Simulation summary

Calculations on ZnO₂ (Pa-3) with DFT (PBEsol) yield a lowest zone-center optical phonon frequency (negative if imaginary) of 125.7 1/cm, a mean phonon thermal conductivity κph at a temperature of 300 K of 11.94 W m-1 K-1 and an average lattice thermal conductivity of the isotopically pure crystal at 300 K of 12.20 W m-1 K-1.

With DFT (PBEsol), we obtain for ScGaAlN3 (Imm2) (at 7.5 GPa) a cell volume per atom of 9.4 Å³/atom.

Calculations on Y₂TiInN (P4/mmm) with HSE12s yield a net magnetization of 0.40 μ_B/atom.

Calculations on Hg₃Zn₃S₅Se (P3m1) with DFT (PBEsol) (remark: without LO-TO splitting) yield a top zone-centre optical mode of 328 1/cm.

With r2SCAN meta-GGA, we obtain for Pt₂Al (Fm-3m) a ρ of 14.38 g/cm³, an average nearest-neighbor distance ⟨dNN⟩ of 2.501 Å, a cell length a of 5.775 Å and a ⟨d⟩ from the Pt site to its 4 NNs of 2.501 Å.

Calculations on SnMgSe₂ (P6₃mc) with BEEF-vdW (remark: without LO-TO splitting) yield a top zone-centre optical mode of 293 1/cm.

With r2SCAN meta-GGA, we obtain for Li2CaI4 (C2/m) (remark: without LO-TO splitting) a top zone-centre optical mode of 312 1/cm.

With HSE06 hybrid DFT, we obtain for SrMoF₆ (C2/m) ((100) in-plane biaxial strain of +0.75%) (remark: doubtful) a calculated VBM–CBM gap of 2.18 eV.

Calculations on CuMn₂InS₄ (I-42m) with MACE-MPA-0+D3(BJ) (machine-learned potential) yield a bulk modulus K of 64 GPa.

Calculations on Cs₂KCdF₆ (C2/m) with DFT (PBEsol) yield a lowest zone-center optical phonon frequency (negative if imaginary) of 12.44 1/cm.

Calculations on GaAlPBi (P-4m2) with r2SCAN meta-GGA (remark: without LO-TO splitting) yield a top zone-centre optical mode of 385 1/cm.

With DFT (PBEsol), we obtain for Li₂YO₆I (R-3) an elastic stiffness constant C33 of 183.5 GPa, an elastic stiffness constant C44 of 76.22 GPa, a Hill-averaged Poisson ratio of 0.255, a longitudinal sound velocity vl (polycrystalline) of 6.481 km/s, a transverse sound velocity vt of the polycrystalline aggregate of 3.716 km/s and an elastic Debye temperature θD of 543.7 K.